DFT results

[r²SCAN] cubic lanthanum(III) oxide, at 600 kelvin: 50% thermal conductivity accumulation frequency = 42 1/cm, 90% thermal conductivity accumulation frequency = 103 1/cm
[r2SCAN+rVV10] hexagonal ordered Ba0.25Ca0.75Se (#194), at 300 kelvin: 50% thermal conductivity accumulation frequency = 71 1/cm, 90% thermal conductivity accumulation frequency = 124 1/cm
[r²SCAN] orthorhombic Ti3GeO8 (#21), at 600 kelvin: 50% thermal conductivity accumulation frequency = 89 1/cm, 90% thermal conductivity accumulation frequency = 262 1/cm
[r²SCAN] Al4As2O9 (Pbam), at 300 K: 50% thermal conductivity accumulation frequency = 80 1/cm, 90% thermal conductivity accumulation frequency = 242 1/cm
[r2SCAN+rVV10] orthorhombic MnSrBaS3 (#62), at 300 kelvin: 50% thermal conductivity accumulation frequency = 48 1/cm, 90% thermal conductivity accumulation frequency = 116 1/cm
[r²SCAN] lithium tungsten oxide(IV), at 300 kelvin: 50% thermal conductivity accumulation frequency = 51 1/cm, 90% thermal conductivity accumulation frequency = 246 1/cm
[r2SCAN+U] FeCr2O4 (I41/amd), at 600 K: 50% thermal conductivity accumulation frequency = 73 1/cm, 90% thermal conductivity accumulation frequency = 271 1/cm
[r2SCAN+rVV10] MgAl2Te4 (I-42m), at 600 K: 50% thermal conductivity accumulation frequency = 41 1/cm, 90% thermal conductivity accumulation frequency = 82 1/cm
[r2SCAN+U] triclinic V2MnTeO7 (#2), at 300 kelvin: 50% thermal conductivity accumulation frequency = 48 1/cm, 90% thermal conductivity accumulation frequency = 132 1/cm
[r2SCAN+U] hexagonal perovskite WCr2Ba3O9, at 300 kelvin: 50% thermal conductivity accumulation frequency = 59 1/cm, 90% thermal conductivity accumulation frequency = 227 1/cm
[r²SCAN] delafossite CuInO2 (R-3m), at 300 K: 50% thermal conductivity accumulation frequency = 61 1/cm, 90% thermal conductivity accumulation frequency = 150 1/cm
[r2SCAN+rVV10] monoclinic AuPS2 (#6), at 600 kelvin: 50% thermal conductivity accumulation frequency = 93 1/cm, 90% thermal conductivity accumulation frequency = 221 1/cm
[r²SCAN] trigonal NbTaMgBa3O9 (#156), at 600 kelvin: 50% thermal conductivity accumulation frequency = 65 1/cm, 90% thermal conductivity accumulation frequency = 309 1/cm
[r2SCAN+U] tetragonal MoSnInO6 (#102), at 600 kelvin: 50% thermal conductivity accumulation frequency = 75 1/cm, 90% thermal conductivity accumulation frequency = 202 1/cm
[r²SCAN] Sc2Se2S (C2/m), at 300 K: 50% thermal conductivity accumulation frequency = 56 1/cm, 90% thermal conductivity accumulation frequency = 146 1/cm
[r2SCAN+U] triclinic Ni9ZnO10 (#2), at 300 kelvin: 50% thermal conductivity accumulation frequency = 81 1/cm, 90% thermal conductivity accumulation frequency = 238 1/cm
[r²SCAN] rhombohedral RhErSr3O6 (#167), at 300 kelvin: 50% thermal conductivity accumulation frequency = 66 1/cm, 90% thermal conductivity accumulation frequency = 163 1/cm
[r2SCAN+rVV10] trigonal Mg2BaSb2 (#164), at 600 kelvin: 50% thermal conductivity accumulation frequency = 55 1/cm, 90% thermal conductivity accumulation frequency = 90 1/cm
[r²SCAN] tetragonal BeZnO2 (#122), at 300 kelvin: 50% thermal conductivity accumulation frequency = 78 1/cm, 90% thermal conductivity accumulation frequency = 176 1/cm
[r2SCAN+U] V2MoF8 (C2/m), at 300 K: 50% thermal conductivity accumulation frequency = 60 1/cm, 90% thermal conductivity accumulation frequency = 208 1/cm
[r2SCAN+rVV10] Rb4ZnSb2 (R-3m), at 300 K: 50% thermal conductivity accumulation frequency = 22 1/cm, 90% thermal conductivity accumulation frequency = 53 1/cm
[r2SCAN+U] α-cobalt(II) metavanadate, at 600 kelvin: 50% thermal conductivity accumulation frequency = 117 1/cm, 90% thermal conductivity accumulation frequency = 709 1/cm
[r2SCAN+U] LiNbO3-type manganese metastannate, at 300 kelvin: 50% thermal conductivity accumulation frequency = 65 1/cm, 90% thermal conductivity accumulation frequency = 179 1/cm
[r²SCAN] monoclinic NbPdCa2O6 (#11), at 600 kelvin: 50% thermal conductivity accumulation frequency = 76 1/cm, 90% thermal conductivity accumulation frequency = 291 1/cm